Formula & Space group & System & Functional & Remark & E_onset (α = 10 μm⁻¹) [eV] & 589 nm reflectivity [%] & Optical constant n at 589 nm & Imaginary refractive index (589 nm) & Optical constant n at 193 nm & Imaginary refractive index (193 nm) & experiment \\
\hline
SnO & Pca21 & -1.5% uniaxial strain along [100] & HSE06 hybrid DFT & - & 3.286 & 20.92 & 2.686 & 0.000 & 1.632 & 1.421 & unstrained SnO (P4/nmm): refractive index = 2.78 (at 589 nm) \\
chalcopyrite MgGeP2 & - & (001) in-plane biaxial strain of +2% & HSE12 & - & 3.062 & 26.47 & 3.119 & 0.000 & 2.100 & 2.537 & - \\
Hf2Li4Se5S & Pm & - & r2SCAN meta-GGA & - & 2.606 & 26.96 & 3.151 & 0.157 & 2.202 & 1.567 & - \\
wolframite-type MoNiO4 & - & - & HSE06 hybrid DFT & - & 3.735 & 19.92 & 2.612 & 0.000 & 2.093 & 1.471 & - \\
4H-ZnS & - & (11-20) in-plane biaxial strain of +0.5% & DFT (PBEsol) & - & 3.606 & 22.57 & 2.809 & 0.029 & 2.277 & 2.152 & unstrained ZnS (sphalerite, F-43m): refractive index = 2.37 (at 589 nm) \\
BS & Fmm2 & on the lattice of BSe & HSEsol & - & 3.900 & 17.25 & 2.421 & 0.000 & 3.789 & 1.180 & - \\
Be2CdS3 & Cc & at the lattice parameters of MgBe2S3 & HSE06 hybrid DFT & - & 4.936 & 15.85 & 2.323 & 0.000 & 3.135 & 0.948 & - \\
AuCl3 & P21/c & - & evGW0@r2SCAN & - & 3.884 & 12.93 & 2.123 & 0.000 & 2.304 & 1.517 & - \\
Cu2GeSSe2 & Cmc21 & - & DFT (PBEsol) & - & 0.916 & 35.63 & 3.218 & 1.485 & 2.209 & 1.796 & - \\
AuNCO & Pm & - & evGW0@r2SCAN & - & 2.053 & 25.50 & 2.941 & 0.508 & 1.966 & 1.685 & - \\
MgCaGe & P-62m & uniaxial [0001] strain of +0.8% & PBE0 & doubtful: the run may have ended in a false, metastable or unconverged electronic or spin state & 1.757 & 59.16 & 5.893 & 3.194 & 0.992 & 1.942 & - \\
Pb2SnZnS4 & Pm & - & r2SCANh & - & 2.932 & 23.93 & 2.915 & 0.000 & 1.855 & 2.157 & - \\
Al5In2P6As & R3m & - & r2SCAN meta-GGA & - & 3.200 & 27.10 & 3.171 & 0.000 & 1.586 & 2.837 & - \\
MnCu2GeS4 & I-42m & (001) in-plane biaxial strain of -1% & r2SCAN meta-GGA & - & 2.016 & 29.59 & 3.285 & 0.548 & 2.232 & 1.577 & - \\
BiCuO2 & P63/mmc & - & r2SCAN meta-GGA & - & 2.338 & 24.97 & 2.994 & 0.101 & 1.622 & 1.676 & - \\
GaAlNa4F10 & C2/m & sheared by +5.4% between the [100] and [010] axes & r2SCAN meta-GGA & - & 7.965 & 2.092 & 1.338 & 0.000 & 1.428 & 0.000 & - \\